Relaxed structures from a DFT study of these cases:
- bulk wurtzite Al0.67Sc0.33N; ordered alloy with zigzag chains of the rarer cation, stress-free
- bulk fluorite-type CoSi2; stress-free
- a shorted capacitor of wurtzite Al0.67Sc0.33N (0001) between Si-ended CoSi2(111) electrodes; 8 cation planes thick, ordered alloy with zigzag chains of the rarer cation, fluorite-type CoSi2 strained to fit the film, abrupt single-domain model

They can include metastable forms, forms that only their symmetry keeps from distorting, and reference structures, such as a clean host or a free molecule. Many lattices were held, and may come from another functional. Learned potentials proposed many of the starting structures, and made any amorphous part.

A periodic stack of film and electrode (48 Al, 21 Co, 71 N, 24 Sc and 42 Si atoms), relaxed in r2SCAN+rVV10 with its third lattice vector free:
206
Lattice="0 9.8101 0 -8.4546 4.9051 0 -3.426 -1.0917 29.5309" pbc="T T T"
Al -5.584 6.463 0.033
N -6.266 4.766 0.101
Al -3.23 11.42 0.06
Al -5.439 12.935 0.235
N -8.44 11.692 1.714
N -8.539 7.995 1.786
N -2.784 8.031 1.761
N -2.876 1.57 1.903
N -2.995 4.816 1.943
N -8.628 4.933 1.935
N -5.556 6.781 1.863
N -6.044 9.786 1.895
N -5.6 12.817 2.077
Sc -6.544 4.877 2.279
Sc -0.931 4.95 2.306
Al -1.066 1.598 2.421
Al -3.779 6.538 2.39
Al -6.737 8.103 2.422
Al -1.012 8.206 2.373
Sc -3.943 9.674 2.365
Al -3.795 3.134 2.477
Al -6.73 11.446 2.479
N -1.117 1.73 4.305
N -3.891 6.641 4.28
N -6.768 7.991 4.298
N -1.104 8.017 4.27
N -3.883 3.085 4.359
N -6.777 11.521 4.352
N -6.493 4.872 4.54
N -0.869 4.881 4.457
N -3.76 9.747 4.517
Sc -8.568 4.876 4.818
Sc -2.947 4.864 4.835
Al -2.892 1.608 4.916
Al -5.696 3.177 4.876
Al -5.686 6.553 4.883
Al -8.546 8.091 4.903
Al -2.879 8.092 4.906
Sc -5.837 9.758 4.908
Al -8.55 11.469 4.927
N -2.81 1.713 6.801
N -5.627 3.068 6.778
N -5.613 6.671 6.774
N -8.46 7.993 6.786
N -2.8 7.989 6.788
N -8.467 11.551 6.802
N -8.667 4.864 6.988
N -3.035 4.862 6.99
N -5.883 9.768 7.037
Sc -6.57 4.866 7.266
Sc -0.957 4.864 7.342
Sc -3.78 9.757 7.317
Al -1.031 1.633 7.395
Al -3.85 3.173 7.379
Al -3.843 6.547 7.393
Al -6.684 8.075 7.405
Al -1.03 8.098 7.404
Al -6.684 11.464 7.403
N -1.108 1.738 9.273
N -3.927 3.084 9.263
N -3.927 6.643 9.272
N -6.762 7.977 9.278
N -1.109 7.991 9.282
N -6.759 11.558 9.28
N -6.504 4.863 9.461
N -9.342 9.769 9.5
N -3.702 9.766 9.481
Sc -8.592 4.865 9.787
Sc -2.98 4.861 9.814
Sc -5.803 9.767 9.776
Al -2.887 1.645 9.866
Al -5.703 3.18 9.869
Al -5.707 6.545 9.872
Al -8.532 8.08 9.895
Al -2.886 8.082 9.877
Al -8.528 11.457 9.896
N -2.805 1.755 11.739
N -5.618 3.072 11.748
N -5.631 6.656 11.747
N -2.804 7.976 11.749
N -8.453 7.981 11.77
N -8.444 11.551 11.774
N -5.879 9.765 11.947
N -8.679 4.858 11.971
N -3.05 4.871 12.007
Sc -6.571 4.861 12.248
Sc -3.771 9.772 12.216
Sc -9.397 9.767 12.283
Al -3.853 3.166 12.378
Al -9.499 6.542 12.367
Al -3.867 6.571 12.372
Al -6.676 8.084 12.37
Al -6.662 11.453 12.367
Al -9.495 12.984 12.373
N -9.581 6.64 14.248
N -3.925 3.059 14.262
N -3.962 6.694 14.251
N -6.764 7.98 14.255
N -3.671 9.774 14.33
N -6.726 11.559 14.252
N -9.573 12.866 14.26
N -6.477 4.86 14.389
N -9.323 9.766 14.473
Sc -8.574 4.854 14.681
Sc -2.993 4.892 14.66
Sc -5.736 9.76 14.716
Al -2.908 8.13 14.849
Al -8.495 11.447 14.849
Al -2.901 1.6 14.863
Al -5.696 3.197 14.864
Al -5.73 6.538 14.867
Al -8.54 8.065 14.851
N -2.853 8.033 16.744
N -2.842 1.697 16.772
N -5.607 3.114 16.767
N -8.668 4.813 16.785
N -3.078 4.926 16.777
N -5.703 6.644 16.766
N -8.509 7.943 16.753
N -5.856 9.762 16.832
N -8.408 11.539 16.752
Sc -9.468 9.77 17.125
Al -9.48 13.002 17.246
Al -3.804 3.254 17.267
Al -9.501 6.419 17.327
Al -3.9 6.571 17.331
Al -6.718 8.127 17.293
Al -6.595 11.426 17.331
Sc -6.645 4.851 17.371
Sc -3.827 9.754 17.605
Si -5.856 9.02 19.644
Si -10.59 13.251 19.634
Si -3.478 2.084 19.69
Si -7.083 2.736 19.704
Si -4.617 5.482 19.665
Si -8.215 6.251 19.678
Si -9.491 9.737 19.842
Co -4.187 7.621 20.007
Co -10.268 5.596 20.093
Co -5.488 1.31 20.2
Co -6.635 4.816 20.209
Co -7.822 8.348 20.27
Co -9.074 11.839 20.341
Co -3.057 4.099 20.382
Si -3.816 9.72 20.911
Si -6.194 6.915 21.009
Si -8.67 4.152 21.054
Si -2.649 6.234 21.106
Si -9.846 7.641 21.124
Si -5.075 3.406 21.172
Si -7.472 10.451 21.187
Si -4.209 7.636 22.422
Si -10.236 5.559 22.467
Si -5.5 1.351 22.568
Si -6.643 4.788 22.574
Si -7.836 8.363 22.572
Si -3.05 4.17 22.663
Si -9.093 11.843 22.655
Co -3.802 -0.081 23.102
Co -6.191 6.903 23.248
Co -8.696 4.139 23.313
Co -11.146 11.164 23.416
Co -9.792 7.694 23.467
Co -5.075 3.395 23.572
Co -7.466 10.432 23.59
Si -3.371 1.962 23.842
Si -8.195 6.193 23.946
Si -5.751 8.988 23.871
Si -10.745 13.296 24.147
Si -7.196 2.795 24.311
Si -4.699 5.56 24.255
Si -9.56 9.836 24.317
Si -3.968 0.093 25.406
Si -8.905 4.353 25.642
Si -6.396 7.114 25.55
Si -11.294 11.353 25.714
Si -10.205 7.937 25.751
Co -3.819 2.248 25.936
Si -5.455 3.721 25.871
Si -7.82 10.715 25.931
Co -6.072 9.336 26.016
Co -8.521 6.592 26.078
Co -10.947 3.709 26.431
Co -4.89 5.766 26.578
Co -7.396 2.971 26.662
Co -9.813 9.89 26.788
Si -10.584 5.887 27.019
Si -4.52 7.946 27.005
Si -5.589 1.484 27.091
Si -3.469 4.084 27.182
Si -7.117 5.213 27.153
Si -7.842 8.565 27.156
Si -9.493 12.117 27.318
N -4.587 7.103 28.646
N -10.027 10.782 28.678
N -5.161 1.286 28.811
N -10.466 6.32 28.788
N -7.237 5.474 28.909
N -3.738 3.921 28.973
N -7.408 8.605 28.982
Sc -6.347 3.456 29.188
Sc -11.58 4.031 29.183
Sc -9.598 8.677 29.251
Al -6.331 7.046 29.427
Al -11.856 10.658 29.364
Al -3.618 2.107 29.452
